Computed values

Y₂B₃C (space group Imm2) / r2SCAN+SOC / density of states within about 0.2 eV of the Fermi level 0.222 states/eV per atom
InScY4Sb6 (space group Cm) / MACE-MPA-0 (machine-learned potential) / bulk modulus 45 GPa
ordered Sn₀.₂₅Si₀.₇₅ (space group Cmcm) / DFT-PBEsol / volume 23.2 Å³ per atom
Zr2TaNbGe2 (space group Immm), +1.5% biaxial strain in the (001) plane / DFT-r2SCAN / longest distance from Nb to its first shell of neighbours 2.808 Å / strain normal to the (001) plane -0.797 %
SrPd₂P₂ (space group I4/mmm) / DFT-r2SCAN / density of states within about 0.2 eV of the Fermi level 0.357 states/eV per atom / Drude plasma energy (mean over directions) 4.965 eV / Drude plasma energy (in the basal plane) 4.396 eV / Drude plasma energy (along c) 5.942 eV / resistivity times mean free path, ρλ (mean over directions) 13.71 10⁻¹⁶ Ω m² / resistivity times mean free path, ρλ (in the basal plane) 16.76 10⁻¹⁶ Ω m²
Cs₃NaS (space group Pm3̄m) / DFT-r2SCAN / volume 65.1 Å³ per atom
Ca₂H₂BrI (space group P4mm) / DFT-r2SCAN (remark: without LO-TO splitting) / top optical phonon 1009 cm⁻¹
BaAuInGe₂ (space group I4mm) / OFR2 / calculated band gap 0.00 eV
Heusler MnCo2Si (space group Fm-3m), +4.5% biaxial strain in the (110) plane / PBEsol+DMFT / largest lasting moment of a d shell in the paramagnet 3.394 μB / largest instantaneous moment of a d shell 3.578 μB
SrAl2Se4 (space group P4/nbm) / DFT-PBEsol / mean electronic relative permittivity 5.772 / long-wavelength refractive index (mean over directions) 2.402 / birefringence (extraordinary less ordinary index) 0.177
Cd4Se3O (space group P-43m) / AK13 / birefringence (extraordinary less ordinary index) 0.000
TaNb₂Mo₅ (space group I4/mmm), (001)-plane biaxial strain: -1.5%, cell clamped out of plane / DFT-PBEsol (remark: without LO-TO splitting) / top optical phonon 272 cm⁻¹
AgBiF₄ (space group I4₁/amd), biaxial ε∥ = +0.8%, (001) plane / DFT-HSE06 / lowest optical phonon at the zone centre (negative if imaginary) -56.62 cm⁻¹
Hf₂IrAl₃ (space group R3̄m) / DFT-r2SCAN / density of states within about 0.2 eV of the Fermi level 0.522 states/eV per atom / Drude plasma energy (mean over directions) 4.109 eV / Drude plasma energy (in the basal plane) 3.938 eV / Drude plasma energy (along c) 4.433 eV / resistivity times mean free path, ρλ (mean over directions) 14.55 10⁻¹⁶ Ω m² / resistivity times mean free path, ρλ (in the basal plane) 15.55 10⁻¹⁶ Ω m²
ordered Ga₀.₅Al₀.₅As₀.₇₅Sb₀.₂₅ (space group Cmm2), ε = +3% along [010], all other strain components zero / DFT-PBEsol (remark: without LO-TO splitting) / top optical phonon 343 cm⁻¹
In₅AlN₃P₃ (space group P3m1) / DFT-HSE06 / calculated band gap 0.00 eV
SrCu₂P₄ (space group I4/mmm) / DFT-PBEsol / density of states within about 0.2 eV of the Fermi level 0.317 states/eV per atom / shear modulus (Hill average) 24.37 GPa / Young's modulus (Hill average) 67.06 GPa / elastic constant C11 131.7 GPa / elastic constant C12 75.16 GPa / elastic constant C13 72.99 GPa
wurtzite-stannite ZnAg₂SiS₄ / DFT-r2SCAN / hole mass (harmonic mean over directions) 1.033 m_e
LaNi₃Cu₂ (space group P6/mmm) / DFT-r2SCAN / volume 14.4 Å³ per atom
ordered Hg₀.₄Zn₀.₆S₀.₄Se₀.₆ (space group R3m) / DFT-PBEsol / energy of formation -0.48 eV per atom
In₃YSb₂Se₆ (space group Cm) / DFT-HSE06 / volume 29.6 Å³ per atom
AgY₂ (space group P4/mmm), at the lattice parameters of MgY₂ / HSEsol+SOC / calculated band gap 0.00 eV
Ga₂O₃ (space group Pbcn), (100)-plane biaxial strain: +2%, cell clamped out of plane / DFT-r2SCAN / energy relative to the unstrained cell 11.66 meV/atom / mean in-plane stress, positive in tension 9.403 GPa
CaN₂Cl₂ (space group C2/m), biaxial ε∥ = +2.4%, (001) plane / HSE06+D3 (remark: doubtful: two programs disagree under rVV10) / lattice constant c 9.010 Å / shortest distance from N to its first shell of neighbours 1.102 Å / longest distance from N to its first shell of neighbours 1.102 Å
Li2BaCaBi2 (space group P-3m1) / DFT-PBEsol / shear modulus (Hill average) 26.58 GPa / Young's modulus (Hill average) 62.85 GPa / elastic constant C11 73.29 GPa / elastic constant C12 13.92 GPa / elastic constant C13 16.70 GPa / elastic constant C33 56.99 GPa
Pb₃Bi₂Se₆ (space group R3̄m) / r2SCAN+rVV10 / mean electron mass 0.19 electron masses
HfMoSe3Te (space group P3m1) / PBEsol+DMFT / largest lasting moment of a d shell in the paramagnet 0.045 μB / largest instantaneous moment of a d shell 1.791 μB / mass enhancement of the quasiparticles 1.003
FeIrSi2 (space group P4/mmm) / DFT (LDA) / density of states within about 0.2 eV of the Fermi level 0.418 states/eV per atom / mean Fermi velocity 5.410 10⁵ m/s
Ni₆Ga₄AlTl (space group I4/mmm) / MACE-MPA-0 (machine-learned potential) / volume 13.1 Å³ per atom
ordered In₀.₅Al₀.₅P₀.₅As₀.₅ (space group P3m1) / DFT (LDA) / calculated band gap 1.17 eV
YHBrI (space group P6₃mc) / r2SCAN+rVV10 / hole mass (harmonic mean over directions) 0.929 m_e
Ti₃Fe₂Ga (space group P4/mmm) / MACE-MPA-0 (machine-learned potential) / elastic constant C44 69.76 GPa / Poisson's ratio (Hill average) 0.320 / longitudinal speed of sound in a polycrystal 5.970 km/s / transverse speed of sound in a polycrystal 3.072 km/s / elastic Debye temperature 427.3 K